{"formula": "monoclinic HfO2", "sg": "P21/c", "case": "Nb on Hf's site next to Sn on Hf's site, charge 0, spin 1/2, about C1 symmetry, nucleus: Sn with 7 O at 2.03 to 2.36 Å, part of the defect, 3.4 Å from the atom with the most spin", "xc": "HSE06 hybrid DFT", "Voronoi atomic spin population ρ [electrons]": 0.019, "l = 0 projected spin population in the atom's PAW sphere [electrons]": 0.025, "site-projected net spin of p character (PAW sphere) [electrons]": 0.006, "d-orbital spin population in the atom's PAW sphere [electrons]": 0.001}
{"formula": "Ni(EtCp)2 adsorbed on Al-terminated NiAl(100)", "xc": "optB88-vdW//rev-vdW-DF2", "remark": "the same calculation in rev-vdW-DF2 missed its lab check on binding energies", "Gibbs free energy change on adsorption (harmonic) at 200 °C and 10 Pa [eV]": -0.84, "Gibbs free energy change on adsorption (harmonic) at 300 °C and 10 Pa [eV]": -0.51, "Gibbs free energy change on adsorption (harmonic) at 400 °C and 10 Pa [eV]": -0.19}